DFT results

BaLuPd$_2$P$_2$ (space group P6$_3$/mmc); r2SCAN; total magnetic moment per atom: 0.00 μB/atom
RbBr$_3$ (space group R$\bar{3}$m); an independent-particle absorption spectrum (r²SCAN, shifted to HSE06's gap); birefringence at a wavelength of 589 nm: 1.261; real part of the complex refractive index at 589 nm: 2.16; theoretical blueshift of the optical absorption onset from the electronic band gap: 0.27 eV
CaFe2Al2 (space group I4/mmm); r2SCAN; mass density: 3.74 g cm⁻³; cohesive energy (E$_{coh}$): 3.64 eV per atom; Fermi-level density of states: 0.484 per eV per atom
Ba$_2$Au$_3$Ge$_5$ (space group Ibam); PBEsol, quasi-harmonic to first order; PBEsol coefficient of linear thermal expansion (CLTE) at room temperature, averaged over the three axes: 17.1 ppm/°C; linear thermal expansivity α averaged from 300 K to 1000 K using the PBEsol functional: 17.6 ppm/°C; PBEsol Grüneisen parameter γ at room temperature: 2.02; isochoric thermal pressure coefficient at room temperature calculated with the PBEsol functional: 3.71 MPa/K
SrCaAg$_2$Bi$_2$ (space group P2$_1$/m); PBEsol; formation enthalpy: -0.60 eV per atom
Hf$_2$Re$_3$Co (space group R$\bar{3}$m); r2SCAN; max. atomic moment: 1.59 μB; saturation magnetic polarisation J$_s$: 0.24 T; spin polarization ratio at the Fermi energy (absolute value): 11 %; magnetic energy difference ΔE = E$_{other}$ − E$_{FM}$ (lowest-energy other order): 5.5 meV per magnetic atom
HoPd4Ge3 (space group P4/mmm); a learned potential, at 300 K with vibrations, on a structure that the potential relaxed and DFT didn't; MLIP atomic volume at room temperature with phonon contributions: 17.20 Å³ per atom
Tl$_4$(HAsO$_4$)$_2$·H$_2$O (space group C2); HSE06; theoretical smallest valence-to-conduction band separation at the same k-point: 3.91 eV; bandgap calculated with spin–orbit coupling (SOC): 3.71 eV
SrBe$_2$P$_2$ (space group I4/mmm); r²SCAN+rVV10; formation enthalpy: -0.85 eV per atom
LaCu3SbS2 (space group Ama2); r²SCAN, from the Fermi surface; average plasma frequency: 2.49 eV
RbGeSiH (space group P3m1); r2SCAN; volume per atom: 22.0 Å³ per atom
1T-PdSe$_2$; isotropic Eliashberg theory in PBEsol; superconducting critical temperature T$_c$ from the isotropic Eliashberg equations: 0.3 K
La3Rh4Ge16 (space group I4/mmm); r2SCAN; total magnetic moment per atom: 0.00 μB/atom
Zn$_3$NbN$_4$ (space group P$\bar{4}$3m); PBEsol; average linear CTE at room temperature from full quasi-harmonic PBEsol calculations: 4.7 ppm/°C; fraction of the positive thermal expansion canceled by negative-Grüneisen modes at room temperature (PBEsol): 22 %
Mn2Ga2S5 (space group P-3m1); r²SCAN+rVV10; formation enthalpy: -0.94 eV per atom
Ge$_3$Te$_2$Se (space group P3m1); r²SCAN+D4; formation enthalpy: -0.08 eV per atom
LiTcGa$_2$ (space group I4/mmm); r2SCAN; total magnetic moment per atom: 0.00 μB/atom
Hg2Zn2(SO4)3 (space group Cmcm); r²SCAN+rVV10; formation enthalpy: -1.41 eV per atom
Cs$_2$LiBiBr$_6$ (space group Fm$\bar{3}$m), temperature: 300, bands: hse06, carriers: holes, doping: 19; r²SCAN's bands fitted to HSE06's (with spin-orbit coupling); E$_g$ of the adopted band structure in HSE06 with spin-orbit interaction: 2.74 eV
Y$_2$Co$_2$I (space group P6$_3$/mmc); r²SCAN+rVV10, for the best-conducting or the mean polarisation; E$_{pl}$ of the lowest plasmon mode (best-conducting or average polarization): 14.73 eV
TaCoP (space group Pnma); r2SCAN; max. atomic moment: 0.71 μB; saturation magnetic polarisation J$_s$: 0.23 T; spin polarization ratio at the Fermi energy (absolute value): 12 %; magnetic energy difference ΔE = E$_{other}$ − E$_{FM}$ (lowest-energy other order): 19 meV per magnetic atom
SmMn$_3$Sb$_3$ (space group Cmcm); r2SCAN; m$_h$* along the heaviest direction: 6.47 mₑ; splitting between the top two valence bands at the VBM: 0.02 eV; closest approach in energy of the next band to the lowest conduction band in the vicinity of the CBM: 0.00 eV; minimum VB1–VB2 splitting over states near the VBM: 0.00 eV; abs(E$_c$↑ − E$_c$↓): 0.00 eV; depth of the highest opposite-spin valence state below the valence band maximum: 0.00 eV
Zn$_{12}$Sb$_2$S$_{15}$ (space group Cm); r²SCAN+rVV10; volume per atom: 21.0 Å³ per atom
VMo$_2$P$_3$ (space group P$\bar{6}$2m); r2SCAN; theoretical band gap E$_g$: 0.00 eV
NaLaO$_2$ (space group I4$_1$/amd); r²SCAN+rVV10; theoretical smallest valence-to-conduction band separation at the same k-point: 3.77 eV
NaW$_2$O$_6$ (space group P4/mmm); r²SCAN, from the optical spectrum; plasma frequency of the conduction electrons: 4.54 eV
WAlB MAB phase; time-dependent r²SCAN; TDDFT principal electron energy-loss peak position: 23.1 eV
ScZr$_2$Sn (space group P4/mmm); r2SCAN; mass density: 6.46 g cm⁻³; decomposition energy (negative if stable): 72 meV atom⁻¹; cohesive energy (E$_{coh}$): 5.06 eV per atom; Fermi-level density of states: 1.25 per eV per atom
Zr$_3$Ir$_3$BeP$_2$ (space group P$\bar{6}$2m); PBEsol, harmonic; PBEsol frequency of the lowest zone-center optical mode (imaginary given as negative): 85 cm-1; highest Γ-point phonon frequency without LO-TO splitting (PBEsol): 493 cm-1; lowest cell-doubling zone-boundary phonon frequency from PBEsol (imaginary frequencies given as negative): 73 cm-1; most negative phonon frequency (PBEsol, 0 if no imaginary modes): 0 cm-1; maximum phonon frequency (PBEsol): 495 cm-1; PBEsol mean phonon frequency ⟨ω⟩: 228 cm-1
Zr$_2$SnB$_2$ (space group P$\bar{6}$m2); PBEsol, at 300 K with vibrations; atomic volume at room temperature with phonon contributions (PBEsol): 14.93 Å³ per atom
A-type La$_2$O$_3$; r²SCAN, of the electrons alone, at long wavelengths; optical index n: 2.109; birefringence δ: 0.027 [measured: refractive index 2.03 (at 589 nm, only one index listed)]
Na2Ta3O6 (space group P-62m); r²SCAN+rVV10; lowest principal plasma energy: 0.25 eV; planar-surface α$_s$: 79 %; −ε′/ε″ (633 nm): 0.00; optical reflectance for 633 nm light: 15 %